Task: estimate the PET-OMat-S (machine-learned potential) result for a (100) slab of B₂CoW₂ (#71) (slab thickness = 6.3 Å).
Answer: surface energy σ 3.95 J m-2

Task: estimate the DFT (LDA) result for the point defect Pb_In in indium monotelluride (#194) ((0001)-oriented, in-plane biaxial strain of -1.2%, 1 of 16 sites doped) (remark: doubtful: it includes the strain energy of another functional's geometry).
Answer: substitution energy E_sub 0.93 eV

Task: estimate the DFT-r2SCAN result for a (110) slab of aluminum arsenide (slab thickness = 14.1 Å).
Answer: calculated energy band gap 1.23 eV
When bulk AlAs (F-43m) is measured, the band gap is 2.2 eV (298 K).

Task: estimate the DFT-PBE result for Ti substituting for In in chalcopyrite CuInSe2 (I-42d) (1 in 8).
Answer: total magnetic moment per cell 0.926 Bohr magnetons and largest local spin magnetic moment μ_spin 0.856 Bohr magnetons

Task: estimate the DFT-PBEsol result for a (112̄0) slab of 2H-copper indium oxide (slab thickness = 5.0 Å).
Answer: surface energy σ 0.98 J m-2

Task: estimate the r²SCAN+D3(BJ) result for zinc oxide (#136).
Answer: calculated energy band gap 1.22 eV
Measurements on ZnO (phase not stated) find a band gap of 3.37 eV (intrinsic ZnO).

Task: estimate the DFT-PBEsol result for the (001) surface of FeB (Pnma) (4.0 Å film).
Answer: workfunction 4.87 eV
Experimentally, FeB (Pnma) has a work function of 3.6 eV.

Q: What does DFT-PBEsol give for Pt substituting for Ni in B20 NiSi (P213) (1 in 16)?
A: The N(E) within ~0.4 eV of EF is 0.372 states/eV per atom.

Task: estimate the DFT (LDA) result for C₂CdO₆Zn (#148).
Answer: effective mass of electrons 0.74 m0

Q: What does DFT-PBE give for a (112̄0) slab of BInP₂ (#160) (slab thickness = 7.3 Å)?
A: The VBM depth below vacuum is 4.92 eV.

Q: What does PBE+D4 give for the neutral point defect Oᵢ in trigonal tellurium (#152) (27-atom simulation cell, with respect to the elemental phases) (remark: doubtful: it includes the strain energy of another functional's geometry)?
A: The formation energy is -0.26 eV.

Task: estimate the DFT-PBEsol result for C₃TaW₂ (#6).
Answer: N(E) within ~0.4 eV of EF 0.459 states/eV per atom

Task: estimate the rSCAN result for a (001) slab of lithium fluoride (slab thickness = 22.0 Å) (remark: doubtful: it includes the strain energy of another functional's geometry).
Answer: surface energy σ 0.45 J m-2
Experimentally, LiF (Fm-3m) has a surface energy of 0.34 J/m² (single crystal).

Q: What does TPSS give for the point defect Sb_Sn in GeO₄Sn (#31) (1-in-4 replacement) (remark: doubtful: it includes the strain energy of another functional's geometry)?
A: The substitution energy E_sub is 1.36 eV.

Q: What does DFT-PBEsol give for a neutral Al vacancy (next to 1 In and 3 Se) in a sheet of Al2InGaSe4 (32-atom cell) (remark: doubtful: the moment doesn't fit the electron count, so bands are partly filled on this k-mesh)?
A: The total magnetic moment per cell is 0.500 Bohr magnetons and the largest local spin magnetic moment μ_spin is 0.030 Bohr magnetons.

Task: estimate the PW91 result for a (010) surface slab of MgO₂Zn (~11 Å thick ({10-10} of the parent hexagonal lattice)).
Answer: calculated smallest direct gap 1.744 eV